First-principles data

Within HSE, a cubic BaBi3(3 1 1) slab (Pm-3m, No. 221) (4.6 Å thin film) (remark: doubtful) is found to have an electron work function of 2.8 eV.